Crystal & Symmetry & System & Method & Remark & Result & experimental value \\
\hline
monoclinic hafnium oxide & P2$_1$/c, #14 & H interstitial complexed with a substitutional Al impurity at the Hf site, global-minimum configuration found for each charge state & HSE06 hybrid DFT & not checked against measurements & (0/2-) CTL above the VBM 4.44 eV; d(E$_T$ − E$_V$)/dp, 0/-2 level 4 meV/GPa; pressure coefficient of the depth of the (0/-2) charge transition level below the conduction band edge -3 meV/GPa & - \\
zinc-blende silicon carbide & - & vacant Si site, total magnetic moment 2 μB for q = 0 and 3 μB for q = -1, metastable configuration at q = 0 & r2SCAN meta-GGA & may be a broken-symmetry spin state; this method missed its lab check & (0/-) CTL above the VBM 0.92 eV; (0/-) CTL below the CBM 0.80 eV & - \\
I on S's site in free-standing monolayer 2H-WS2 & - & - & rev-vdW-DF2 & such values missed their lab check & (+/0) CTL above the VBM 1.11 eV; (+/0) CTL below the CBM 0.75 eV; position of the +1/0 defect transition level relative to E$_{vac}$ -4.82 eV; (0/-) CTL above the VBM 2.06 eV; (0/-) CTL below the CBM -0.20 eV; position of the 0/-1 defect transition level relative to E$_{vac}$ -3.87 eV & - \\
CaF2 & Fm-3m & interstitial Ta & r2SCAN with HSE06 band edges & a lower state may be missing; spin-orbit coupling matters here, and is left out; less sure for a partly filled d or f shell; a charge may not be stable; the host's gap may be too narrow & (+/0) CTL above the VBM 8.34 eV; (+/0) CTL below the CBM 1.11 eV; (0/-) CTL above the VBM 8.42 eV; (0/-) CTL below the CBM 1.03 eV & - \\
diamond cubic Si & Fd-3m & interstitial Re, net spin 1 μB at charge 0 and 2 μB at charge -1 & HSE06 hybrid DFT & the spin is unsure & (0/-) CTL above the VBM 1.08 eV; (0/-) CTL below the CBM 0.06 eV & Si (Fd-3m): defect level below the conduction band = 0.07 eV (for Re, acceptor, probably interstitial) \\
rhombohedral yttrium oxyfluoride & R$\bar{3}$m, #166 & substitutional S impurity at the F site & DD-RSH-CAM & the host's gap may be too wide; this method missed its lab check & (+/-) CTL above the VBM 3.64 eV; (+/-) CTL below the CBM 4.88 eV & - \\
sapphire (alumina) & - & substitutional Gd impurity at the Al site & DD-RSH-CAM & a charge may not be stable; the carriers may be the host's own; the host's gap may be too wide; 4f levels left out & (2+/+) CTL above the VBM 1.78 eV; (2+/+) CTL below the CBM 8.20 eV & - \\
S_ad on free-standing puckered single-layer GeS & - & - & HSE06 hybrid DFT & such values missed their lab check & (0/-) CTL above the VBM 2.24 eV; (0/-) CTL below the CBM 0.22 eV; position of the 0/-1 defect transition level relative to E$_{vac}$ -3.35 eV & - \\
boron carbide & Cm, #8 & substitutional As impurity at the C site, substitutional site 2a, coordination number 6 with B ligands, mean bond length at the site 1.74 Å & DD-RSH-CAM & this method missed its lab check & (+/-) CTL above the VBM 3.22 eV; (+/-) CTL below the CBM 0.80 eV & - \\
ScAl7N8 & Cm & Si on N's site, an ordered alloy, on the 2a site with 4 Al neighbours at a mean 1.94 Å & r2SCAN with HSE06 band edges & an unsure finite-size correction; the host's gap may be too narrow; this method missed its lab check & (5+/+) CTL above the VBM 1.76 eV; (5+/+) CTL below the CBM 3.59 eV & - \\
HZO & Pc, #7 & zirconium–oxygen divacancy, ordered phase of the alloy, minimum-energy defect configuration at each q & HSE06 hybrid DFT & not checked against measurements & (2-/3-) CTL above the VBM 5.05 eV; d(E$_T$ − E$_V$)/dp, -2/-3 level 5 meV/GPa; pressure coefficient of the depth of the (-2/-3) charge transition level below the conduction band edge 6 meV/GPa & - \\
interstitial O in loosely packed, low-density amorphous InGaZnO$_4$ (4.75 g/cm³) & - & at a site where it rests at charge 0 as a peroxide ion, with O bonded to Zn at 1.96 Å, Ga at 2.13 Å, and O bonded to Zn at 2.02 Å, In at 2.16 Å & HSE06 hybrid DFT & a learned potential made the glass; not checked against measurements, and a related check on crystals missed; one site in one model & (0/2-) CTL above the VBM 1.75 eV & - \\
PZT 50/50 & R3m, #160 & substitutional P impurity at the O site, at the 9b position, nearest neighbors 1 Zr, 1 Ti and 1 Pb, mean distance 2.19 Å & r2SCAN with HSE06 band edges & an unsure finite-size correction; the host's gap is unsure; this method missed its lab check & (5+/3+) CTL above the VBM 2.15 eV; (5+/3+) CTL below the CBM 1.73 eV & - \\
interstitial Zr inside the layer in free-standing monolayer 1T-ZrS2 & - & - & r2SCAN+rVV10 + SOC & such values missed their lab check & (2+/+) CTL above the VBM 0.94 eV; (2+/+) CTL below the CBM 0.55 eV; position of the +2/+1 defect transition level relative to E$_{vac}$ -5.82 eV & - \\
O interstitial in amorphous In-Zn-O (In:Zn = 1:2) & - & at a site where it rests at charge 0 as a peroxide ion, with O bonded to Zn at 2.05 Å, Zn at 2.05 Å, Zn at 2.09 Å, and O bonded to Zn at 2.04 Å, In at 2.19 Å & r2SCAN meta-GGA & a learned potential made the glass; not checked against measurements, and a related check on crystals missed; one site in one model & (0/2-) CTL above the VBM 0.38 eV & - \\
zinc-blende indium phosphide & F$\bar{4}$3m, #216 & Cl interstitial & r2SCAN+rVV10 with HSE06 band edges & a lower state may be missing & (+/-) CTL above the VBM 1.01 eV; (+/-) CTL below the CBM 0.40 eV & - \\
carbon & Fd$\bar{3}$m, #227 & substitutional Ce & DD-RSH-CAM & not converged with the cell's size; less sure for a partly filled d or f shell; not checked against measurements & (2+/+) CTL above the VBM 0.83 eV; (2+/+) CTL below the CBM 4.73 eV; (+/0) CTL above the VBM 1.48 eV; (+/0) CTL below the CBM 4.08 eV; (0/-) CTL above the VBM 4.94 eV; (0/-) CTL below the CBM 0.62 eV & - \\
Pt-site Nb in free-standing 1T-PtSe$_2$ single layer & - & - & r2SCAN+rVV10 + SOC & such values missed their lab check & (+/0) CTL above the VBM 0.45 eV; (+/0) CTL below the CBM 0.95 eV; position of the +1/0 defect transition level relative to E$_{vac}$ -5.30 eV; (0/-) CTL above the VBM 1.52 eV; (0/-) CTL below the CBM -0.12 eV; position of the 0/-1 defect transition level relative to E$_{vac}$ -4.23 eV & - \\
beta-gallium oxide & C2/m, #12 & interstitial O complexed with a substitutional Ge impurity at the Ga site, global-minimum configuration found for each charge state & HSE06 hybrid DFT & its two charges lie on unlike sites or axes; not checked against measurements & (+/-) CTL above the VBM 2.68 eV; d(E$_T$ − E$_V$)/dp, +1/-1 level 12 meV/GPa; pressure coefficient of the depth of the (+1/-1) charge transition level below the conduction band edge 34 meV/GPa & - \\
additional ruthenium atom in the amorphous La$_2$Si$_2$O$_7$ matrix & - & lowest-energy site per supercell, averaged over supercells & DD-PBE0 on r2SCAN geometries & not checked against measurements; a learned potential made the glass & (4+/3+) CTL above the VBM 2.24 eV; (3+/2+) CTL above the VBM 3.04 eV; (2+/+) CTL above the VBM 4.12 eV; (+/0) CTL above the VBM 4.52 eV; (0/-) CTL above the VBM 5.24 eV & - \\
Sn substituting for S in freestanding pentagonal-structured monolayer PdS$_2$ & - & - & r2SCAN+rVV10 & such values missed their lab check & (0/-) CTL above the VBM 1.29 eV; (0/-) CTL below the CBM 0.15 eV; position of the 0/-1 defect transition level relative to E$_{vac}$ -4.46 eV & - \\
β-silicon nitride & P6$_3$/m, #176 & substitutional Au impurity at the Si site, total magnetic moment 0 μB for q = -1 and 1 μB for q = -2, metastable configuration at q = -2 & HISS & the spin is unsure; this method missed its lab check & (-/2-) CTL above the VBM 2.67 eV; (-/2-) CTL below the CBM 3.96 eV & - \\
cubic scandium oxide & Ia$\bar{3}$, #206 & P interstitial & HSE06 hybrid DFT & a lower state may be missing; the host's gap may be too narrow; this method missed its lab check & (3+/+) CTL above the VBM 3.57 eV; (3+/+) CTL below the CBM 2.14 eV; (+/-) CTL above the VBM 3.94 eV; (+/-) CTL below the CBM 1.78 eV & - \\
low quartz (silica) & - & substitutional Zn impurity at the Si site, N↑ − N↓ equivalent to 1 μB at q = -1 and 0 μB at q = -2 & HSE06 hybrid DFT & - & (-/2-) CTL above the VBM 3.22 eV; (-/2-) CTL below the CBM 4.60 eV & - \\